Simulation summary

r2SCAN+rVV10 gives ThOCl in R$\bar{3}$m, rhombohedral a density of 7.18 g/cm³, an energy above competing phases of 36 meV/atom and a cohesive energy of 6.69 eV/atom. r2SCAN+D4 predicts that NH$_4$PCl$_4$ in P1, triclinic has a density of 1.71 g/cm³ and an energy above competing phases of 33 meV/atom. r2SCAN+U+rVV10 gives TiFeF$_8$ in C2/m, monoclinic a density of 3.46 g/cm³ and an energy above competing phases of 30 meV/atom. r2SCAN+U gives Ga$_2$MnRbO$_5$ in Ama2, orthorhombic a density of 4.31 g/cm³ and an energy above competing phases of 111 meV/atom. r2SCAN+rVV10 gives BiBaLi in P4/nmm, tetragonal a density of 6.07 g/cm³, an energy above competing phases of -69 meV/atom and a cohesive energy of 3.16 eV/atom. r2SCAN+rVV10 gives BiSr$_2$Fr$_2$As in P4mm, tetragonal a density of 5.50 g/cm³ and an energy above competing phases of 16 meV/atom. r2SCAN predicts that disodium tetrafluoroberyllate (Na$_2$BeF$_4$) in Fddd, orthorhombic has a density of 2.64 g/cm³, an energy above competing phases of 6 meV/atom and a cohesive energy of 4.60 eV/atom. When Na2BeF4 (orthorhombic, Pnma) is measured, the density is 2.47 g/cm³ (298 K). PBE predicts that Os$_4$TaY in F$\bar{4}$3m, cubic has a density of 16.72 g/cm³, an energy above competing phases of 173 meV/atom, a cohesive energy of 7.73 eV/atom and a states at Fermi level of 0.73 per eV per atom. r2SCAN+rVV10 gives LiLuI2Br2 in P2/c a density of 5.06 g/cm³ and a cohesive energy of 3.69 eV/atom. r2SCAN gives PtMg in P4/mmm, tetragonal a density of 11.79 g/cm³, a cohesive energy of 4.61 eV/atom and a states at Fermi level of 0.20 per eV per atom. PBE gives wurtzite MgTe in P63mc a density of 3.66 g/cm³, an energy above competing phases of -446 meV/atom and a cohesive energy of 2.84 eV/atom. Experimentally, it has a density of 3.85 g/cm³ (wurtzite). Experimentally, MgTe (phase not stated) has a cohesive energy of 571 kJ/mol (heats of formation). r2SCAN+rVV10 gives Ta$_3$Hf$_2$C$_3$Br in P$\bar{3}$m1, trigonal a density of 12.69 g/cm³, a cohesive energy of 7.93 eV/atom and a states at Fermi level of 0.294 per eV per atom. r2SCAN+rVV10 predicts that Cs$_2$C$_7$N$_{10}$ in P1, triclinic has a density of 2.82 g/cm³ and a cohesive energy of 5.56 eV/atom. r2SCAN+rVV10 gives VAcF$_6$ in R$\bar{3}$, rhombohedral a density of 6.53 g/cm³, an energy above competing phases of 8 meV/atom and a cohesive energy of 5.72 eV/atom. r2SCAN+rVV10 gives CuCl2 in P21/c a density of 3.64 g/cm³, an energy above competing phases of 24 meV/atom and a cohesive energy of 3.03 eV/atom. In the lab, CuCl2 (C2/m) shows a cohesive energy of 192.4 kcal/mol (298 K). In the lab, CuCl2 (monoclinic, C2/m) shows a density of 3.4 g/cm³ (298 K). r2SCAN predicts that SrAu2F8 in I422 has a density of 5.78 g/cm³, an energy above competing phases of 7 meV/atom and a cohesive energy of 3.50 eV/atom.